{"formula": "PbSi3C2Ge2", "sg": "Cmm2, No. 35", "case": "uniaxially strained by -2% along [001]", "xc": "GFN1-xTB (tight binding)", "mean atomic volume [Å³/atom]": 17.2}
{"formula": "simple cubic tin", "case": "under 8 GPa pressure", "xc": "optB86b-vdW", "average DOS within approximately ±0.2 eV of the Fermi level [states/eV per atom]": 0.508, "Fermi velocity averaged over the Fermi surface [10⁵ m/s]": 13.74}